First-principles data

orthorhombic RuCr3V4 (Pmmm)
functional: r2SCAN meta-GGA
magnetization: 0.14 T
DOS spin polarization at EF: -57 %

rhombohedral FrCrC2O6 (R-3)
functional: r2SCAN+U
magnetization: 0.25 T